Calculated properties

Compound	System	Theory	Remark	Nuclear quadrupole coupling constant C_Q of ¹⁷O [MHz]
amorphous InGaZnO4	O atom (bonded to 1 Ga and 2 Zn at 1.87 to 2.05 Å), defect-free, quenched sample 4	HSE06 on r²SCAN geometries	such values missed their lab check; a learned potential made the glass	3.34